Relaxed structures from a DFT study of O on N's site at the perfect basal screw dislocation in GaN (P63mc)

They can include metastable forms and reference structures, such as a clean host or a free molecule. Learned potentials proposed many of the starting structures, and made any amorphous part.

The defect in the perfect supercell (Ga288N287O, charge +1), relaxed in r2SCAN:
576
Lattice="16.5425 -15.5511 0 16.5425 15.5511 0 0 0 12.7345" pbc="T T T"
N 18.376 -13.613 0.007
N 14.708 -11.012 0.002
N 20.215 -11.012 0
Ga 12.866 -10.369 0
Ga 18.381 -10.365 -0.001
N 12.869 -8.419 0
N 18.38 -8.418 0.001
N 23.893 -8.419 0
Ga 9.193 -7.781 0
Ga 14.705 -7.777 0
Ga 20.219 -7.777 0
N 9.192 -5.827 0
N 14.706 -5.826 0
N 20.218 -5.826 0
N 25.731 -5.827 0
Ga 7.356 -5.191 0
Ga 12.868 -5.187 0
Ga 18.381 -5.185 0
Ga 23.892 -5.188 0
N 7.353 -3.236 0
N 12.867 -3.234 0
N 18.381 -3.233 0
N 23.894 -3.235 0
N 29.409 -3.235 0
Ga 3.689 -2.605 0
Ga 9.194 -2.597 0
Ga 14.705 -2.594 0
Ga 20.218 -2.594 0
Ga 25.73 -2.597 0
N 3.67 -0.648 0.01
N 9.19 -0.644 0
N 14.704 -0.641 0
N 20.219 -0.641 0
N 25.735 -0.644 0
N 31.26 -0.649 0
Ga 7.357 -0.004 0
Ga 12.867 -0.003 0
Ga 18.381 -0.003 0
Ga 23.894 -0.004 0
N 7.35 1.947 0
N 23.897 1.949 0
N 29.414 1.945 0.001
N 12.866 1.95 0
N 18.381 1.952 0
Ga 3.684 2.594 0.001
Ga 9.191 2.588 0
Ga 14.704 2.588 0
Ga 20.219 2.588 0
Ga 25.733 2.587 0
N 9.188 4.54 0
N 14.704 4.543 0
N 20.219 4.544 0
N 25.735 4.54 0
Ga 7.352 5.18 0
Ga 12.865 5.178 0
Ga 18.381 5.179 0
Ga 23.896 5.178 0
N 12.865 7.134 0
N 18.381 7.138 0.001
N 23.897 7.132 0
Ga 9.188 7.77 0
Ga 14.702 7.768 -0.001
Ga 20.221 7.768 0
N 14.703 9.728 0
N 20.22 9.728 0
Ga 12.86 10.358 -0.001
N 18.381 12.33 -0.001
N 15.632 -13.613 1.592
Ga 17.462 -12.953 1.592
N 11.95 -11.012 1.592
N 17.462 -11.014 1.592
Ga 15.623 -10.365 1.592
Ga 21.138 -10.368 1.592
N 10.112 -8.419 1.592
N 15.625 -8.418 1.592
N 21.136 -8.419 1.592
Ga 11.949 -7.779 1.592
Ga 17.462 -7.775 1.592
Ga 22.975 -7.779 1.592
N 6.435 -5.827 1.592
N 11.949 -5.827 1.592
N 17.462 -5.825 1.592
N 22.974 -5.827 1.592
Ga 10.112 -5.189 1.592
Ga 15.624 -5.185 1.592
Ga 21.137 -5.186 1.592
Ga 26.648 -5.19 1.592
N 4.597 -3.236 1.592
N 10.11 -3.235 1.592
N 15.624 -3.233 1.592
N 21.137 -3.234 1.592
N 26.652 -3.236 1.592
Ga 6.441 -2.6 1.592
Ga 11.949 -2.596 1.592
Ga 17.462 -2.594 1.592
Ga 22.975 -2.596 1.592
Ga 28.485 -2.6 1.592
O 0.92 -0.647 1.592
N 6.431 -0.645 1.592
N 11.947 -0.642 1.592
N 17.462 -0.641 1.592
N 22.977 -0.642 1.592
N 28.495 -0.645 1.592
Ga 4.607 0.002 1.592
Ga 10.111 -0.004 1.592
Ga 15.624 -0.003 1.592
Ga 21.138 -0.003 1.592
Ga 26.65 -0.005 1.592
Ga 32.087 0.018 1.591
N 4.594 1.948 1.592
N 10.108 1.949 1.592
N 26.655 1.947 1.592
N 15.623 1.951 1.592
N 21.139 1.951 1.592
Ga 6.438 2.59 1.592
Ga 11.947 2.588 1.592
Ga 17.462 2.589 1.592
Ga 22.976 2.588 1.592
Ga 28.489 2.589 1.592
N 6.43 4.54 1.592
N 11.946 4.542 1.592
N 17.462 4.545 1.592
N 22.977 4.542 1.592
Ga 10.108 5.179 1.592
Ga 15.623 5.179 1.592
Ga 21.139 5.179 1.592
Ga 26.652 5.179 1.592
N 10.107 7.132 1.592
N 15.624 7.138 1.592
N 21.139 7.135 1.592
Ga 11.945 7.769 1.592
Ga 17.462 7.77 1.592
Ga 22.98 7.769 1.592
N 11.945 9.725 1.592
N 17.461 9.737 1.592
Ga 15.616 10.351 1.592
Ga 21.144 10.357 1.592
N 15.623 12.33 1.592
Ga 17.462 12.858 1.591
N 18.376 -13.613 3.177
Ga 14.701 -12.957 3.19
N 14.708 -11.012 3.182
N 20.215 -11.013 3.183
Ga 12.866 -10.369 3.184
Ga 18.381 -10.365 3.184
N 12.869 -8.419 3.184
N 18.38 -8.418 3.183
N 23.893 -8.419 3.184
Ga 9.193 -7.781 3.184
Ga 14.705 -7.777 3.184
Ga 20.219 -7.777 3.184
N 9.192 -5.827 3.184
N 14.706 -5.826 3.184
N 20.218 -5.826 3.184
N 25.731 -5.827 3.184
Ga 7.356 -5.191 3.184
Ga 12.868 -5.187 3.184
Ga 18.381 -5.185 3.184
Ga 23.892 -5.188 3.184
N 7.353 -3.236 3.184
N 12.867 -3.234 3.184
N 18.381 -3.233 3.184
N 23.894 -3.235 3.184
N 29.409 -3.235 3.183
Ga 3.689 -2.605 3.184
Ga 9.194 -2.598 3.184
Ga 14.705 -2.594 3.184
Ga 20.218 -2.594 3.184
Ga 25.73 -2.597 3.184
N 3.669 -0.648 3.174
N 9.19 -0.644 3.184
N 14.705 -0.641 3.184
N 20.219 -0.641 3.184
N 25.735 -0.644 3.183
N 31.26 -0.649 3.183
Ga 7.357 -0.004 3.184
Ga 12.867 -0.003 3.184
Ga 18.381 -0.003 3.184
Ga 23.894 -0.004 3.184
Ga 29.399 -0.004 3.187
N 7.35 1.947 3.184
N 23.897 1.949 3.183
N 29.414 1.945 3.183
N 12.866 1.95 3.184
N 18.381 1.952 3.184
Ga 3.684 2.594 3.183
Ga 9.191 2.588 3.184
Ga 14.704 2.588 3.184
Ga 20.219 2.588 3.184
Ga 25.733 2.587 3.184
N 9.188 4.54 3.184
N 14.704 4.543 3.183
N 20.219 4.544 3.184
N 25.735 4.54 3.184
Ga 7.352 5.18 3.184
Ga 12.865 5.178 3.184
Ga 18.381 5.179 3.184
Ga 23.896 5.178 3.184
N 12.865 7.134 3.184
N 18.381 7.138 3.183
N 23.897 7.132 3.184
Ga 9.188 7.77 3.184
Ga 14.702 7.768 3.185
Ga 20.221 7.768 3.184
N 14.703 9.728 3.184
N 20.22 9.728 3.184
Ga 12.86 10.359 3.185
Ga 18.385 10.351 3.19
N 18.381 12.33 3.184
Ga 14.697 12.945 3.193
Ga 1.877 0.018 3.251
N 15.624 -13.603 4.776
Ga 17.457 -12.957 4.782
N 11.95 -11.012 4.775
N 17.462 -11.013 4.774
Ga 15.623 -10.368 4.776
Ga 21.138 -10.369 4.777
N 10.112 -8.419 4.775
N 15.624 -8.419 4.775
N 21.136 -8.419 4.775
Ga 11.949 -7.779 4.776
Ga 17.462 -7.776 4.776
Ga 22.975 -7.779 4.776
N 6.435 -5.827 4.776
N 11.949 -5.827 4.775
N 17.462 -5.826 4.775
N 22.974 -5.827 4.775
Ga 10.112 -5.189 4.776
Ga 15.624 -5.185 4.776
Ga 21.137 -5.186 4.776
Ga 26.648 -5.19 4.776
N 4.595 -3.235 4.776
N 10.11 -3.235 4.776
N 15.624 -3.233 4.775
N 21.137 -3.234 4.775
N 26.651 -3.236 4.775
Ga 6.439 -2.6 4.776
Ga 11.949 -2.596 4.776
Ga 17.462 -2.594 4.776
Ga 22.975 -2.596 4.776
Ga 28.485 -2.6 4.778
N 0.913 -0.649 4.766
N 6.431 -0.646 4.773
N 11.947 -0.643 4.775
N 17.462 -0.641 4.775
N 22.977 -0.643 4.775
N 28.494 -0.646 4.776
Ga 4.603 -0.005 4.782
Ga 10.111 -0.004 4.776
Ga 15.624 -0.003 4.776
Ga 21.138 -0.003 4.775
Ga 26.65 -0.005 4.776
Ga 32.16 0.002 4.784
N 4.591 1.945 4.773
N 10.108 1.948 4.776
N 26.655 1.947 4.775
N 15.623 1.951 4.775
N 21.139 1.951 4.775
Ga 6.435 2.588 4.776
Ga 11.947 2.587 4.776
Ga 17.462 2.588 4.775
Ga 22.977 2.587 4.775
Ga 28.489 2.589 4.777
N 6.43 4.539 4.775
N 11.946 4.541 4.775
N 17.462 4.544 4.775
N 22.977 4.541 4.775
Ga 10.108 5.178 4.776
Ga 15.623 5.178 4.776
Ga 21.139 5.178 4.776
Ga 26.653 5.179 4.775
N 10.107 7.132 4.776
N 15.623 7.136 4.775
N 21.139 7.134 4.775
Ga 11.945 7.769 4.776
Ga 17.461 7.768 4.777
Ga 22.979 7.769 4.776
N 11.945 9.724 4.776
N 17.462 9.728 4.776
Ga 15.62 10.357 4.779
Ga 21.143 10.358 4.778
N 15.623 12.315 4.777
Ga 17.456 12.945 4.785
N 18.379 -13.607 6.365
Ga 14.701 -12.96 6.37
N 14.706 -11.011 6.367
N 20.217 -11.013 6.367
Ga 12.866 -10.37 6.367
Ga 18.381 -10.368 6.368
N 12.868 -8.419 6.367
N 18.38 -8.419 6.367
N 23.892 -8.42 6.367
Ga 9.193 -7.781 6.367
Ga 14.705 -7.777 6.368
Ga 20.218 -7.778 6.367
N 9.192 -5.827 6.367
N 14.706 -5.826 6.367
N 20.218 -5.827 6.367
N 25.731 -5.828 6.367
Ga 7.356 -5.191 6.368
Ga 12.868 -5.187 6.367
Ga 18.381 -5.186 6.367
Ga 23.893 -5.188 6.367
N 7.352 -3.236 6.367
N 12.867 -3.234 6.367
N 18.381 -3.234 6.367
N 23.894 -3.235 6.367
N 29.408 -3.237 6.367
Ga 3.679 -2.6 6.369
Ga 9.193 -2.597 6.367
Ga 14.705 -2.595 6.367
Ga 20.218 -2.594 6.367
Ga 25.73 -2.597 6.367
N 3.672 -0.645 6.365
N 9.188 -0.644 6.367
N 14.704 -0.641 6.367
N 20.22 -0.642 6.367
N 25.735 -0.644 6.367
N 31.248 -0.646 6.366
Ga 1.84 -0.004 6.376
Ga 7.354 -0.005 6.368
Ga 12.867 -0.004 6.367
Ga 18.381 -0.003 6.367
Ga 23.894 -0.004 6.367
Ga 29.406 -0.004 6.369
N 7.349 1.947 6.367
N 12.865 1.95 6.367
N 23.897 1.949 6.367
N 29.41 1.947 6.367
N 18.381 1.951 6.367
Ga 3.677 2.589 6.368
Ga 9.19 2.587 6.367
Ga 14.704 2.587 6.367
Ga 20.219 2.588 6.367
Ga 25.733 2.587 6.367
N 9.188 4.54 6.367
N 14.704 4.542 6.367
N 20.22 4.542 6.367
N 25.735 4.54 6.367
Ga 7.351 5.179 6.367
Ga 12.865 5.178 6.367
Ga 18.381 5.178 6.367
Ga 23.896 5.178 6.367
N 12.865 7.132 6.367
N 18.381 7.134 6.367
N 23.897 7.132 6.367
Ga 9.188 7.77 6.367
Ga 14.702 7.767 6.368
Ga 20.221 7.768 6.368
N 14.703 9.724 6.368
N 20.22 9.725 6.368
Ga 12.863 10.359 6.368
Ga 18.383 10.357 6.37
N 18.381 12.316 6.367
Ga 14.699 12.95 6.371
N 15.624 -13.604 7.959
Ga 17.46 -12.961 7.959
N 11.95 -11.011 7.959
N 17.462 -11.012 7.959
Ga 15.624 -10.368 7.959
Ga 21.138 -10.37 7.959
N 10.111 -8.419 7.959
N 15.624 -8.419 7.959
N 21.136 -8.42 7.959
Ga 11.949 -7.779 7.959
Ga 17.462 -7.777 7.959
Ga 22.974 -7.779 7.959
N 6.435 -5.827 7.959
N 11.949 -5.827 7.959
N 17.462 -5.826 7.959
N 22.974 -5.827 7.959
Ga 10.112 -5.189 7.959
Ga 15.624 -5.186 7.959
Ga 21.137 -5.187 7.959
Ga 26.649 -5.19 7.959
N 4.595 -3.236 7.959
N 10.11 -3.235 7.959
N 15.624 -3.234 7.959
N 21.137 -3.234 7.959
N 26.651 -3.236 7.959
Ga 6.436 -2.599 7.959
Ga 11.949 -2.596 7.959
Ga 17.462 -2.594 7.959
Ga 22.975 -2.596 7.959
Ga 28.486 -2.599 7.959
N 0.915 -0.647 7.959
N 6.43 -0.645 7.959
N 11.946 -0.643 7.959
N 17.462 -0.641 7.959
N 22.977 -0.643 7.959
N 28.491 -0.645 7.959
Ga 4.597 -0.005 7.959
Ga 10.11 -0.005 7.959
Ga 15.624 -0.003 7.959
Ga 21.138 -0.004 7.959
Ga 26.65 -0.005 7.959
Ga 32.162 -0.004 7.959
N 4.592 1.946 7.959
N 10.107 1.948 7.959
N 26.654 1.948 7.959
N 15.623 1.951 7.959
N 21.139 1.95 7.959
Ga 6.433 2.588 7.959
Ga 11.947 2.587 7.959
Ga 17.462 2.588 7.959
Ga 22.977 2.587 7.959
Ga 28.488 2.588 7.959
N 6.431 4.539 7.959
N 11.945 4.541 7.959
N 17.462 4.543 7.959
N 22.978 4.541 7.959
Ga 10.108 5.178 7.959
Ga 15.623 5.178 7.959
Ga 21.139 5.178 7.959
Ga 26.653 5.18 7.959
N 10.107 7.132 7.959
N 15.623 7.133 7.959
N 21.139 7.133 7.959
Ga 11.944 7.768 7.959
Ga 17.461 7.767 7.959
Ga 22.978 7.769 7.959
N 11.945 9.723 7.959
N 17.461 9.725 7.959
Ga 15.622 10.358 7.959
Ga 21.142 10.359 7.959
N 15.623 12.314 7.959
Ga 17.459 12.948 7.959
Ga 14.701 -12.96 9.547
Ga 3.679 -2.6 9.549
Ga 1.839 -0.004 9.542
Ga 29.406 -0.004 9.549
Ga 3.677 2.589 9.55
Ga 18.383 10.358 9.548
Ga 14.699 12.95 9.547
N 18.379 -13.606 9.553
N 14.706 -11.011 9.551
N 20.217 -11.013 9.551
Ga 12.866 -10.37 9.551
Ga 18.381 -10.368 9.55
N 12.868 -8.419 9.551
N 18.38 -8.419 9.551
N 23.892 -8.42 9.551
Ga 9.193 -7.781 9.551
Ga 14.705 -7.777 9.551
Ga 20.218 -7.778 9.551
N 9.192 -5.827 9.551
N 14.706 -5.826 9.551
N 20.218 -5.827 9.551
N 25.731 -5.828 9.551
Ga 7.356 -5.191 9.55
Ga 12.868 -5.187 9.551
Ga 18.381 -5.186 9.551
Ga 23.893 -5.188 9.551
N 7.352 -3.236 9.551
N 12.867 -3.234 9.551
N 18.381 -3.234 9.551
N 23.894 -3.235 9.551
N 29.408 -3.237 9.551
Ga 9.193 -2.597 9.551
Ga 14.705 -2.595 9.551
Ga 20.218 -2.594 9.551
Ga 25.73 -2.597 9.551
N 3.672 -0.645 9.553
N 9.188 -0.644 9.551
N 14.704 -0.642 9.551
N 20.219 -0.642 9.551
N 25.735 -0.644 9.551
N 31.248 -0.646 9.552
Ga 7.354 -0.005 9.55
Ga 12.867 -0.004 9.551
Ga 18.381 -0.003 9.551
Ga 23.894 -0.004 9.551
N 7.349 1.947 9.551
N 12.865 1.95 9.551
N 23.897 1.949 9.551
N 29.411 1.947 9.551
N 18.381 1.951 9.551
Ga 9.19 2.587 9.551
Ga 14.704 2.587 9.551
Ga 20.219 2.588 9.551
Ga 25.733 2.587 9.551
N 9.188 4.54 9.551
N 14.704 4.542 9.551
N 20.22 4.542 9.551
N 25.735 4.54 9.551
Ga 7.351 5.179 9.551
Ga 12.865 5.178 9.551
Ga 18.381 5.178 9.551
Ga 23.896 5.178 9.551
N 12.865 7.133 9.551
N 18.381 7.135 9.551
N 23.897 7.132 9.551
Ga 9.188 7.77 9.551
Ga 14.702 7.767 9.55
Ga 20.22 7.768 9.55
N 14.703 9.724 9.551
N 20.219 9.725 9.551
Ga 12.863 10.359 9.55
N 18.381 12.316 9.551
N 15.624 -13.603 11.142
Ga 17.457 -12.957 11.137
N 11.95 -11.012 11.143
N 17.463 -11.013 11.145
Ga 15.623 -10.368 11.142
Ga 21.138 -10.369 11.142
N 10.112 -8.419 11.143
N 15.624 -8.419 11.143
N 21.136 -8.419 11.143
Ga 11.949 -7.779 11.143
Ga 17.462 -7.776 11.142
Ga 22.975 -7.779 11.143
N 6.435 -5.827 11.143
N 11.949 -5.827 11.143
N 17.462 -5.826 11.143
N 22.974 -5.827 11.143
Ga 10.112 -5.189 11.143
Ga 15.624 -5.185 11.143
Ga 21.137 -5.186 11.143
Ga 26.648 -5.19 11.142
N 4.595 -3.235 11.143
N 10.11 -3.235 11.143
N 15.624 -3.234 11.143
N 21.137 -3.234 11.143
N 26.651 -3.236 11.143
Ga 6.439 -2.6 11.142
Ga 11.949 -2.596 11.143
Ga 17.462 -2.594 11.143
Ga 22.975 -2.596 11.143
Ga 28.485 -2.6 11.14
N 6.431 -0.646 11.145
N 11.947 -0.643 11.143
N 17.462 -0.641 11.143
N 22.977 -0.643 11.143
N 28.494 -0.646 11.143
Ga 4.603 -0.005 11.137
Ga 10.111 -0.004 11.143
Ga 15.624 -0.003 11.143
Ga 21.138 -0.003 11.143
Ga 26.65 -0.005 11.142
Ga 32.16 0.002 11.133
N 4.591 1.945 11.145
N 10.108 1.948 11.143
N 26.655 1.947 11.143
N 15.623 1.951 11.143
N 21.139 1.951 11.143
Ga 6.435 2.588 11.143
Ga 11.947 2.587 11.143
Ga 17.462 2.588 11.143
Ga 22.977 2.587 11.143
Ga 28.489 2.589 11.142
N 6.43 4.539 11.143
N 11.946 4.541 11.143
N 17.462 4.544 11.143
N 22.977 4.541 11.143
Ga 10.108 5.178 11.143
Ga 15.623 5.178 11.143
Ga 21.139 5.178 11.143
Ga 26.653 5.179 11.143
N 10.107 7.132 11.143
N 15.623 7.136 11.143
N 21.139 7.134 11.143
Ga 11.944 7.769 11.142
Ga 17.461 7.768 11.142
Ga 22.979 7.769 11.143
N 11.945 9.724 11.142
N 17.462 9.728 11.142
Ga 15.62 10.357 11.14
Ga 21.143 10.358 11.14
N 15.623 12.315 11.141
Ga 17.456 12.945 11.133
N 0.913 -0.648 11.152
Ga 14.701 -12.957 12.727
Ga 1.877 0.018 12.667
Ga 29.399 -0.004 12.731
Ga 18.385 10.351 12.729
Ga 14.697 12.945 12.725
